* SSeTi [R3m, no. 160]: rev-vdW-DF2 (remark: doubtful: the gap is so narrow that the bands may be crossed or inverted) calculated energy band gap 0.0 eV
* FMgPZn [P$\bar{6}$m2, no. 187]: DFT-PBEsol calculated energy band gap 0.2 eV
* SrPbTi2O6 [P4/mmm], +2.25% biaxial strain in the (001) plane, other dimensions held: DFT-PBE calculated energy band gap 1.8 eV [experiment: Pb0.5Sr0.5TiO3 (alloy): optical gap 3.55 eV (film)]
* BC2N [Pmm2]: GW (G₀W₀@PBE) calculated energy band gap 3.0 eV [experiment: BC2N (phase not stated): band gap 2.0 eV]